Calculated properties

## reaction W((CH3)3CN)2(N(CH3)2)2(g) + NH3(g) → W(s) + 5 HCN(g) + 7 CH4(g)
rev-vdW-DF2 results
remark: this method missed its lab check, putting depositions too far uphill
electronic energy change of the reaction, ΔE: 5.95 eV
Gibbs reaction energy at 200 °C, all gases at 1 bar each: -2.06 eV
Gibbs reaction energy at 300 °C, all gases at 1 bar each: -3.53 eV
Gibbs reaction energy at 400 °C, all gases at 1 bar each: -4.99 eV

## reaction 1/2 [Cu(Me-amd)]2(g) → Cu(s) + 1/2 HMe-amd(g) + 1/2 CH3CHNCH3(g) + 1/2 HCN(g), HMe-amd: N,N'-dimethylacetamidine, Me-amd: N,N'-dimethylacetamidinate
rev-vdW-DF2 results
remark: this method missed its lab check, putting depositions too far uphill
electronic energy change of the reaction, ΔE: 0.37 eV
Gibbs reaction energy at 200 °C, all gases at 1 bar each: -0.55 eV
Gibbs reaction energy at 300 °C, all gases at 1 bar each: -0.72 eV
Gibbs reaction energy at 400 °C, all gases at 1 bar each: -0.90 eV